Computed values

Formula & System & Method & Remark & Segregation energy at the most favorable segregation site, referenced to the lowest-energy bulk Cu site (negative means segregation is favorable) [eV] \\
\hline
N at the Σ27 (115)[11̄0] symmetric tilt grain boundary of fcc Cu & with 1.0 solute atoms per square nanometre & r2SCAN meta-GGA & this method missed its lab check; may depend on the cell's size & -0.63 \\